The removal of one surface atom as SiO(g) on hydrogen-terminated (100) surface of Si0.5Ge0.5 in the 2×1 reconstruction, each dimer atom singly capped, following adsorption of 0.8 oxygen atoms per square nanometer (1.23 nm² cell) was studied in HSE06//r2SCAN+rVV10 (remark: not checked against measurements; a rebuilt layer, which a real surface needn't reach; an upper bound; one random arrangement of the alloy), where its lowest removal energy found among the sites, with any ligands supplied by the surface equals 4.65 eV.
Within RPBE//r2SCAN+rVV10, the removal of one surface atom as Ni(g) on initially clean NiSi(010) (Pnma setting, b the shortest axis) after adsorption of 10.6 H/nm² (1.13 nm² cell) (remark: not checked against measurements; a rebuilt layer, which a real surface needn't reach; an upper bound; the starting surface has a lower form) is found to have a lowest removal energy found among the sites, with any ligands supplied by the surface of 4.91 eV.
Within rev-vdW-DF2//r2SCAN+rVV10, the removal of one surface atom as Ru(g) on H adsorbed on clean Ru(0001), coverage 4.0 nm⁻² (0.76 nm² cell) (remark: not checked against measurements; an upper bound) is found to have a lowest removal energy found among the sites, with any ligands supplied by the surface of 8.82 eV.
The removal of one surface atom as GaCl3(g) on GaN(0001) surface with 3/4 ML OH and 1/4 ML H2O atop Ga, after substitution of Cl for 2.9 OH per nm² (1.05 nm² cell) was studied in rev-vdW-DF2//r2SCAN+rVV10 (remark: not checked against measurements; an upper bound; the polar slab has an unscreened field; the starting surface has a lower form), where its lowest removal energy found among the sites, with any ligands supplied by the surface equals 6.54 eV.